Calculated properties

one-shot HSE06 on r2SCAN+rVV10 orbitals and geometries run on a free-standing (-111) film of 6 cation layers cut from monoclinic (P21/c) HfO2, bare, doped with 2 La for Hf and 1 O vacancy per 44 Å² cell, dopants in the outermost cation layer (remark: not checked against measurements) finished: solution energy E_sol of La from hexagonal La2O3, with release of monoclinic HfO2 = -0.563 eV per La
r2SCAN+rVV10 run on hydroxylated monoclinic HfO2(001), with 7.6 bridging OH per nm², reaction O-H* + O-Hf(NEtMe)3* → (O)2Hf(NEtMe)2* + HNEtMe (later ligand exchange; following O-H* + Hf(NEtMe)4 → O-Hf(NEtMe)3* + HNEtMe; the grafted Hf is bonded to two O and one OH of the surface), 1.06 nm² cell finished: ZPE contribution to the activation energy = -0.10 eV, zero-point energy correction to the reaction energy to the separated products = 0.02 eV
DFT-r2SCAN run on amorphous In-Ga-Zn-O (In:Ga:Zn = 1:3:2), Zn atom (bonded to 4 O; 3.49 Å from the defect) at an O vacancy holding one H (charge -1; as H on metal; the missing O was bonded to 1 In, 1 Ga and 2 Zn; nearest metals Zn at 1.4 Å, Ga at 1.6 Å, Zn at 2.3 Å, In at 2.4 Å and Ga at 3.4 Å) (remark: not checked against measurements; a learned potential made the glass; it may ionize in a larger cell; metals trap two of the electrons, and in HSE06 such forms are almost never as stable as charge +1; without the cell's charged background, about 0.2 eV higher per unit of positive charge; with the core hole its sign may differ) finished: Zn 1s binding energy shift without final-state effects, relative to the Zn average in the defect-free film = -0.05 eV, initial-state Zn 1s core-level binding energy shift relative to the same atom in the defect-free structure = -0.05 eV
transition-state theory on optB88-vdW//r2SCAN+rVV10 run on a-SiO2 slab with 4.1 surface OH per nm², MoO2Cl2 adsorbed on a full inhibitor layer of ethanol (bound by EtOH + OH* → C2H5O* + H2O; 3.4 per nm²), 1.45 nm² cell, gas at 10 Pa (remark: not checked against measurements; one patch of a glass that a learned potential made; the slab has a lower form; with estimated vibrations) finished: log10 of the equilibrium fractional coverage by the intact molecule at 400 °C, ignoring reactions = -8.0
harmonic transition-state theory on optB88-vdW//rev-vdW-DF2 run on the reaction HCN* → CH* + N* on Hf/N-terminated HfN(100) (remark: the same calculation in rev-vdW-DF2 missed its lab check on barriers; the program warned about an electronic state; a much lower path may exist) finished: log₁₀ of the forward rate constant k_f (s⁻¹) at 200 °C = -14.3, log₁₀ of the forward rate constant k_f (s⁻¹) at 300 °C = -9.6, log₁₀ of the forward rate constant k_f (s⁻¹) at 400 °C = -6.3, log₁₀(k_−1/s⁻¹), reverse step, per site with θ = 1 for each reacting adsorbate, T = 300 °C = 7.1, log10 of the reactive sticking probability at 300 °C = -9.6
HSE06 on r2SCAN geometries run on indium nitride (P6_3mc), I3 (T2) fault on the (0001) plane, repeated every 52 Å finished: calculated decrease in band gap = 0.072 eV, VBM shift relative to the perfect crystal = 0.042 eV, conduction band offset relative to the perfect crystal (positive upward) = -0.030 eV, calculated E_g without the fault = 0.679 eV
ωB97M-V//ωB97X-D3(BJ) run on the gas-phase dissociation Ti(NH2)3(NMe2)⁻ → Ti(NH2)3⁻ + NMe2 (remark: not checked against measurements; a ground state's spin is unsure; spin-contaminated) finished: dissociation energy (T = 0 K) = 3.54 eV
harmonic transition-state theory on RPBE//rev-vdW-DF2 run on the reaction Rh(CH3NC(CH2)NCH3)(CO)2* → Rh(CO)2* + CH3NC(CH2)NCH3* on Si-terminated MnP-type RhSi(011) (axes b < a < c) finished: log₁₀ of the forward rate constant k_f (s⁻¹) at 200 °C = 12.1, log₁₀ of the forward rate constant k_f (s⁻¹) at 300 °C = 12.3, log₁₀ of the forward rate constant k_f (s⁻¹) at 400 °C = 12.4, log₁₀(k_−1/s⁻¹), reverse step, per site with θ = 1 for each reacting adsorbate, T = 300 °C = 8.1